formula & space group & theory & calculated min. direct gap [eV] & quasi-particle pole strength at the valence band top & renormalisation factor Z at the conduction-band minimum & calculated band gap with SOC [eV] & calculated direct gap E$_g$,dir with spin-orbit coupling included [eV] \\
\hline
SnTa$_2$O$_6$ & C2/m & GW (G₀W₀@r2SCAN) & 4.42 & 0.78 & 0.80 & 3.95 & 4.39 \\